crystal, symmetry, system, functional, remark, result
TiCoIrSn, I-4m2, -, DFT-PBEsol, -, atomic volume 14.6 Å3/atom
potassium magnesium gallium oxide KMg2GaO4, I-42m, -, DFT (LDA), doubtful: it includes the strain energy of another functional's geometry, formation energy per atom -2.38 eV per atom
ordered In0.75Al0.25N, Pm, -, MACE-MPA-0 (machine-learned potential), -, softest optical mode frequency at q = 0 (negative if unstable) 85.79 cm⁻¹
ordered Sn0.1Si0.3Ge0.6, Cm, +2.25% shear strain between [010] and [100], DFT-r2SCAN, -, strain-induced change in total energy 1.564 meV per atom; stress in shear 0.967 GPa
scandium sulfide Sc2S, P4/nmm, +1.5% biaxial strain in the (100) plane, PET-OMat-S (machine-learned potential), -, strain-induced change in total energy 2.775 meV per atom; half-trace of the in-plane stress tensor (compression negative) 1.448 GPa
ordered Ta0.75Nb0.25W0.5Mo0.5, Pmm2, -, DFT-r2SCAN, -, bulk resistivity at room temperature 5.8 μΩ-cm
ordered Sr0.75Ca1.25NF, Cm, -, PBEsol+D3(BJ), doubtful: it includes the strain energy of another functional's geometry, formation energy per atom -2.15 eV per atom
NbSiP, P4/nmm, -, DFT-HSE06, -, N(E) within ~0.2 eV of E_F 0.185 states/eV per atom